First-principles data

crystal; space group; case; theory; remark; result
rhombohedral Po2Bi2S; R-3m; 2D form, 1L; LDA; -; ionization potential 5.04 eV
hexagonal Ti3Ir2NiGa3(10-10) slab; P-62m; 18.4 Å thick film; r2SCAN-L; doubtful: it includes the strain energy of another functional's geometry; surface energy 2.28 J/m2
trigonal CdTiTeO6; P312; neutral oxygen vacancy (V_O), 27-atom supercell, referenced to the pure elements; HSE06; doubtful: it includes the strain energy of another functional's geometry; formation energy 2.67 eV
monoclinic AuCuNi3Sn2; Cm; -; PET-OMat-S (machine-learned potential); -; lowest optical phonon at the zone centre (negative if imaginary) 53.90 cm⁻¹
cubic TaOsSb(110) slab; F-43m; 10.9 Å thick film; LDA; doubtful: it includes the strain energy of another functional's geometry; surface energy 2.38 J/m2
orthorhombic Y2Ni2Al; Immm; -; r²SCAN; -; volume 18.7 Å³/atom
hexagonal HfPdSn; P6_3mc; molybdenum replacing hafnium (Mo_Hf), site fraction 1/12; r²SCAN; -; "lattice constant a 4.496 Å; lattice constant c 6.736 Å; mean distance from the doped site to its 14 nearest neighbours 3.112 Å; change in volume per atom -1.593 %"
AuSb; R-3m; -; r²SCAN; -; density of states within about 0.4 eV of the Fermi level 0.441 states/eV per atom
W4Mo; I4/m; (100) surface, 7.0 Å film; r2SCAN+rVV10; -; surface energy 4.29 J/m2
Sc5HfZn6; Cmmm; (010) surface, 20.9 Å film; WC; -; density of states within about 0.2 eV of the Fermi level 1.072 states/eV per atom
Mg3RhPt2In3; P-62m; -; PBEsol; -; "lattice constant a 7.682 Å; lattice constant c 3.154 Å; density 9.379 g/cm³; mean distance to the nearest neighbour 2.766 Å; shortest distance between two atoms 2.692 Å"
Al5Si; P-62m; -; HSE12s; -; density of states within about 0.2 eV of the Fermi level 0.399 states/eV per atom
cubic Ba2TiSnO6; Fm-3m; phosphorus replacing oxygen (P_O), site fraction 1/24; PBEsol; -; "net spin moment of the cell 1 μB; largest spin moment on one atom 0.386 μB"
Ca2Ru2O7; Imma; Ir substituting for Ru (site 1 of 2), 1 in 8; PBEsol; -; "density of states within about 0.4 eV of the Fermi level 0.502 states/eV per atom; spin polarisation near the Fermi level 2.30 %; net spin moment of the cell 3.945 μB; largest spin moment on one atom 1.200 μB"
Ti6CuAlGa; P-6; -; LDA; -; calculated band gap 0.00 eV
hexagonal MoRu2Co(11-20) slab; P-6m2; 4.0 Å thick film; r²SCAN; -; magnetic moment 0.61 μB/atom